Simulation summary

| Compound | Space group | System | Functional | Remark | E_form [eV/atom] |
|---|---|---|---|---|---|
| Pt2Ni3CuAl6 | No. 38 | - | DFT-LDA | doubtful: it includes the strain energy of another functional's geometry | -0.7 |
| TaNbO5 | P4/nmm | - | hybrid DFT (HSE06) | - | -2.9 |
| TaNi6Cd | No. 123 | - | r2SCAN-L | doubtful: it includes the strain energy of another functional's geometry | -0.2 |
| ZrNb3Ru | No. 160 | - | DFT-LDA | doubtful: it includes the strain energy of another functional's geometry | -0.1 |
| Nb2PtPd3 | Pmm2 | - | PET-OMat-S (machine-learned potential) | - | -0.5 |
| Rh3AgCu4 | No. 8 | - | DFT (PBEsol) | - | 0.1 |
| AuSnBi | No. 156 | - | hybrid DFT (HSE06) | doubtful: it includes the strain energy of another functional's geometry | 0.0 |
| Ti3GaC | Pm-3m | - | RPA@r2SCAN | - | -0.7 |
| CdZn2HgSe3Te | No. 8 | Cm configuration, 50% heteroatomic pairs | DFT (PBEsol) | - | -0.4 |
| TiPt3 | Pmmn | - | DFT (r2SCAN) | - | -0.9 |
| FePb4 | No. 124 | - | PET-OMat-S (machine-learned potential) | - | 0.2 |
| Cd2LaNi | No. 63 | - | hybrid DFT (HSE06) | doubtful: it includes the strain energy of another functional's geometry | -0.4 |
| ScAgP2Se6 | No. 163 | - | r2SCAN-L | doubtful: it includes the strain energy of another functional's geometry | -0.6 |
| Ti3NO2 | No. 164 | - | RPA@r2SCAN | - | -2.3 |
| C6H4F8N2O6 | No. 2 | - | vdW-DF | doubtful: it includes the strain energy of another functional's geometry | -0.8 |
| PbSnZnTe3 | No. 107 | - | DFT-LDA | doubtful: it includes the strain energy of another functional's geometry | -0.2 |